Simulation summary

At the HSE06 hybrid DFT level, YAsSe (Pnma) shows a calculated energy gap of 0.00 eV. According to r2SCAN meta-GGA, BaSrAg2Se2F2 (P4mm) has a 4d-projected electron count per Ag site in the occupied bands of 9.9, a VBM-referenced center of mass of the occupied Ag 4d partial DOS of -3.57 eV, a 5p-projected electron count per Ba site in the occupied bands of 6.0, a VBM-referenced center of mass of the occupied Ba 5p partial DOS of -12.42 eV, a 4p-projected electron count per Se site in the occupied bands of 5.1 and a VBM-referenced center of mass of the occupied Se 4p partial DOS of -2.18 eV. According to r2SCAN meta-GGA, Cu₃Te₂ (P4mm) has a Cu-3d N(E_F) per eV per Cu atom of 0.17, a Te-5s N(E_F) per eV per Te atom of 0.011 and a Te-5p N(E_F) per eV per Te atom of 0.59. According to r2SCAN meta-GGA, SrGaIrO₅ (C2/c) (remark: elastically unstable) has a mass density of 6.85 g/cm3. According to r²SCAN + SOC, RaSr2(PO4)2 (R-3m) has an energy separation of the spin-split valence bands of 0.00 meV, a VB spin-splitting coefficient α of 0.00 eV Å, a conduction-electron spin splitting of 0.00 meV and a linear spin-splitting coefficient of the conduction band of 0.00 eV Å. At the r2SCAN meta-GGA level, Ti₃AgC (Pm3̄m) shows a 400–700 nm absorption cross section per volume of a sphere in water in the small-particle limit of 14 μm²/μm³ and a 700–1350 nm absorption cross section per volume of a sphere in water in the small-particle limit of 4.0 μm²/μm³. According to r²SCAN+rVV10, PoAt₂Br₆ (C2/c) has a 6p-projected electron count per Po site in the occupied bands of 2.7, a 6p-projected electron count per At site in the occupied bands of 4.8, a VBM-referenced center of mass of the occupied At 6p partial DOS of -1.61 eV, a 4p-projected electron count per Br site in the occupied bands of 5.3 and a VBM-referenced center of mass of the occupied Br 4p partial DOS of -2.74 eV. According to r2SCAN meta-GGA, CoGaGe (F-43m) has a 3d-projected electron count per Co site in the occupied bands of 8.1, a DOS-weighted average of E − E_F over occupied Co 3d states of -1.60 eV, a 4s-projected electron count per Ga site in the occupied bands of 1.1, a DOS-weighted average of E − E_F over occupied Ga 4s states of -6.77 eV, a 4p-projected electron count per Ga site in the occupied bands of 2.0 and a DOS-weighted average of E − E_F over occupied Ga 4p states of -4.39 eV. At the r2SCAN meta-GGA level, SrRhIrSi₂ (I4̄m2) shows a NN Ir–Si separation of 2.39 angstrom, a NN Rh–Si separation of 2.39 angstrom and a NN Sr–Si separation of 3.24 angstrom. At the r2SCAN meta-GGA level, Ba₆ZnIn₃ (P2₁/m) shows an enthalpy of formation of -0.38 eV per atom. At the r²SCAN+U level, CoFeCrO₄ (Imma) shows an n-type DOS effective mass of 6.6 m₀, an effective DOS N_c (T = 300 K) of 4.2e+20 per cm³, a gap to the next-higher conduction band in the same spin channel of 0.03 eV, a ΔE from CBM to opposite-spin CBM of 0.57 eV, a valence-band hole effective mass of 2.6 m₀ and an effective hole mass for density of states calculations of 4.8 m₀. At the r²SCAN+U shifted to the HSE06 gap level, BaLuFe4O7 (P21) shows a static refractive index n(0) of 2.09, an ε_inf of 4.36, a 589 nm refractive index of 2.27, a double refraction at long wavelengths of 0.046, a birefringence at a wavelength of 589 nm of 0.153 and an E_onset (direct absorption, α = 1/μm) of 2.33 eV. According to r²SCAN shifted to the HSE06 gap, RbCr2RhO8 (C2/m) has a refractive index at 589 nm at 5° to the c axis of 2.35, a RI at 589 nm (along b) of 2.68 and a n(589 nm) nearly ⊥ bc of 2.93. At the r2SCAN meta-GGA level, Ba2Pt3 (Cmce) shows a plasma frequency of 2.57 eV, a v_F,rms of 4.90 ×10⁵ m/s, a ρλ of 39.5 ×10⁻¹⁶ Ω m², a minimum plasma energy ħω_p of 1.47 eV, a largest intraband plasma frequency of 3.22 eV and a best-axis ρλ of 27.4 ×10⁻¹⁶ Ω m². At the r2SCAN meta-GGA level, Ca₄Sn₂N (I4₁/amd) shows a calculated band gap including spin-orbit coupling of 0.00 eV. According to r²SCAN+U+rVV10, CsLiFe₂Br₈ (C2/m) has an electric field gradient V_zz at Cs of -6.79 ×10²¹ V/m², an EFG asymmetry parameter η at the Cs site of 0.86, an abs(C_Q) for Cs of 0.563 MHz, a maximum cesium nuclear quadrupole resonance (NQR) frequency of 0.111 MHz, an electric field gradient V_zz at Li of 0.033 ×10²¹ V/m² and an EFG asymmetry parameter η at the Li site of 0.87. According to r2SCAN meta-GGA, LaPd₆Si₄ (P6̄m2) has a 5d-projected electron count per La site in the occupied bands of 2.3, a DOS-weighted average of E − E_F over occupied La 5d states of -2.99 eV, a 4f-projected electron count per La site in the occupied bands of 0.2, a DOS-weighted average of E − E_F over occupied La 4f states of -2.57 eV, a 4d-projected electron count per Pd site in the occupied bands of 9.2 and a DOS-weighted average of E − E_F over occupied Pd 4d states of -4.04 eV. According to r2SCAN meta-GGA, Ag₂MgTiS₄ (I4̄) has a CBM effective mass of 1.60 m₀. According to r²SCAN+rVV10, Cu6TiNbTe8 (P-4m2) (remark: metallic, and in good metals electrons carry most of the heat) has a K/μ of 1.81, a longitudinal wave velocity of 3.11 km/s, a shear-wave speed c_s of 1.76 km/s, a mean sound velocity v_m of 1.95 km/s, a θ_D of 198 K and an amorphous limit of the lattice thermal conductivity of 0.43 W/mK. At the r2SCAN meta-GGA level, CaZn₂GaGe (Imm2) shows an interband ε_2 at 0.5 eV of 27, an interband ε_2 at 0.75 eV of 17, an interband ε_2 at 1 eV of 11, an interband ε_2 at 1.25 eV of 12, an interband ε_2 at 1.5 eV of 20 and an interband ε_2 at 2 eV of 22. According to r2SCAN meta-GGA, Cr₃SnS₈ (R3̄m) has a mean Bader effective charge Q_B of Cr of 1.40 e, a mean Bader effective charge Q_B of Sn of 1.65 e and a mean Bader effective charge Q_B of S of -0.73 e. At the r²SCAN+rVV10 level, SiAsSe3 (R-3) shows a K/μ of 1.76, a longitudinal wave velocity of 2.73 km/s, a shear-wave speed c_s of 1.55 km/s, a mean sound velocity v_m of 1.72 km/s, a θ_D of 174 K and an amorphous limit of the lattice thermal conductivity of 0.37 W/mK. According to r²SCAN + SOC, Cs₂HfTe₃ (Cmcm) has an energy separation of the spin-split valence bands of 0.00 meV, a VB spin-splitting coefficient α of 0.00 eV Å, a conduction-electron spin splitting of 0.00 meV and a linear spin-splitting coefficient of the conduction band of 0.00 eV Å. At the r²SCAN+rVV10 level, Ga₄Te₃ (Pnnm) shows an enthalpy of formation of -0.27 eV per atom. According to r2SCAN meta-GGA, Sc₈P₃Te₃Se (R3̄m) has an average volume per atom of 22.7 Å^3/atom. At the r²SCAN+rVV10 level, Tl2BeCl4 (P21/m) shows a mean Tl Bader volume of 30.1 Å^3, a mean Be Bader volume of 1.8 Å^3 and a mean Cl Bader volume of 29.8 Å^3. At the r2SCAN meta-GGA level, MgAg₂Ga₂ (I4/mmm) shows an average volume per atom of 18.7 Å^3/atom. According to r²SCAN+rVV10, scandium bismuthide (P6₃/mmc) has a C11 of 99.8 GPa, a C12 of 42.6 GPa, a C13 of 46.1 GPa, a C33 of 122 GPa and a C44 of 58.4 GPa. According to r2SCAN meta-GGA, Sc₄PbC₂S (P6̄m2) has a 3d-projected electron count per Sc site in the occupied bands of 1.7, a DOS-weighted average of E − E_F over occupied Sc 3d states of -2.74 eV, a 6s-projected electron count per Pb site in the occupied bands of 1.7, a DOS-weighted average of E − E_F over occupied Pb 6s states of -8.57 eV, a 6p-projected electron count per Pb site in the occupied bands of 2.8 and a DOS-weighted average of E − E_F over occupied Pb 6p states of -2.18 eV. According to r2SCAN meta-GGA, Cs₃PrAc₂O₆ (C2/m) (remark: 4f levels left out) has an energy above the convex hull of 5 meV per atom, a mass density of 6.80 g/cm3 and an E_form (SOC) of -2.709 eV per atom. According to r2SCAN meta-GGA, La2Hf2O7 (P21) has an energy spacing of the two uppermost valence bands of 0.00 eV. According to r²SCAN+rVV10, Cm₂SiAt₂ (P3̄m1) has a Re ε_r at 633 nm wavelength of 6.6 and an ε_2 at 633 nm of 3.6.